Ti substituting for W at the (114)[1-10] symmetric tilt grain boundary in C11b WSi2, substituting for W 0.6 Å from the boundary plane, one solute atom per 0.82 nm²
functional: DFT (r2SCAN)
remark: not checked against measurements
segregation energy relative to a substitutional site in bulk WSi2 (negative = favorable segregation): -0.77 eV

Cl substituting for W at the coincidence interface of tetragonal WSi2(110) with Ti-terminated TiN(111), one solute atom per 0.71 nm², matched at 4:9 surface cells, rotated by 0.2°, TiN strained by 1.2% and 0.4%
functional: DFT (r2SCAN)
remark: not checked against measurements; an idealized interface, with no sites tried inside the TiN
E_seg at the most stable segregation site, relative to a substitutional site in bulk WSi2 (negative if bound): -3.44 eV